When monoclinic La3 Ru1 Sn1 in P2_1/m is calculated with MACE-MPA-0 (machine-learned potential), the shear modulus (Hill average) is 14.64 GPa, the Young's modulus (Hill average) is 38.93 GPa, the Poisson's ratio (Hill average) is 0.329, the longitudinal speed of sound in a polycrystal is 2.836 km/s, the transverse speed of sound in a polycrystal is 1.431 km/s and the elastic Debye temperature is 154.5 K.
We ran DFT-PBEsol on a neutral Zn antisite on the Sn site (Zn_Sn) in tetragonal Ru1 Sn4 Zn1 in I4/mcm (24-atom supercell, elemental reference states) (remark: doubtful) and found that its formation energy is 0.12 eV.
When monoclinic S3 Te1 W2 in C2/m is calculated with PET-MAD-S 1.6+D3(BJ) (machine-learned potential), the bulk modulus is 50 GPa.
We ran RS-DDH on Pd substituting for Cu in 2H-CuAlO2 in P63/mmc (1 in 8) and found that its calculated gap between filled and empty levels is 1.156 eV, its net spin moment of the cell is 1 μB and its largest spin moment on one atom is 0.434 μB.
When the (001) surface of monoclinic La1 Te3 Zr1 in C2/m (9.4 Å thick film) is calculated with DFT-HSE06, the calculated band gap is 0.00 eV.
When monoclinic Al1 Ga1 Ge2 O7 in Cc is calculated with PBEsol0, the calculated band gap is 5.75 eV.
We ran DFT-HSE06 on the neutral C interstitial (C_i) in tetragonal In5 Mg1 Se8 in I-4m2 (28-atom simulation cell) and found that its density of states within about 0.4 eV of the Fermi level is 0.073 states/eV per atom.
We ran DFT-r2SCAN on the (100) surface of tetragonal Pt1 Ru1 Sc1 Sn1 in I-4m2 (4.3 Å thick film) and found that its mean distance to the nearest neighbour is 2.503 Å, its distance between the film's outermost nuclei is 2.616 Å and its shortest distance between two atoms is 2.344 Å.
When monoclinic Hf2 S8 Sn1 V1 in P2/m is calculated with DFT-r2SCAN, the largest spin moment on one atom is 1.089 μB.
We ran DFT (LDA) on a two-dimensional structure of monoclinic Mo1 Se6 V2 in C2/m (1 layer thick) and found that its work function is 5.45 eV.
When a two-dimensional structure of Hf1 S4 Sn1 is calculated with DFT-HSE06, the electron affinity is 5.46 eV.
We ran DFT-PBEsol on monoclinic Ba3 Pb3 Sn1 Zn2 in Cm and found that its density is 7.486 g/cm³, its mean distance to the nearest neighbour is 2.963 Å, its lattice constant a is 12.40 Å, its lattice constant b is 4.883 Å, its lattice constant c is 9.497 Å and its β of the conventional cell is 98.22 °.
We ran DFT-PBEsol on hexagonal Co1 Sn1 Ti1 in P6_3/mmc and found that its lowest optical phonon at the zone centre (negative if imaginary) is 97.82 cm⁻¹.
When monoclinic As4 Ga8 P3 Sb1 in Pm is calculated with DFT-r2SCAN, the calculated widest gap near the Fermi level is 0.720 eV and the calculated gap between filled and empty levels is 0.720 eV.
We ran DFT-PBEsol on tetragonal Cu1 In4 Pd5 in P4/mmm (remark: without LO-TO splitting) and found that its highest zone-center phonon is 185 cm-1.
We ran DFT-r2SCAN on the (11-20) surface of RuCo2Ag in P3m1 (7.9 Å film) and found that its work function is 4.24 eV.